Compound	Case	Functional	Remark	Distance between Cu and its nearest Si neighbour [angstrom]	Cu–Si stretching force constant for the nearest Si atom [eV/Å²]	2nd shortest Cu-Si interatomic distance around Cu [angstrom]	Cu–Si stretching force constant for the 2nd nearest Si atom [eV/Å²]	d(Cu–Si) for the 3rd–4th nearest Si atoms [angstrom]	Cu–Si bond-stretching force constant k (3rd–4th closest Si atoms) [eV/Å²]
3C-SiC	point defect Cu(C), charge +2, 1 unpaired electron	DFT-r2SCAN	rough, as its electronic state depends on the k-points	2.15	11.8	2.16	10.3	2.23	7.9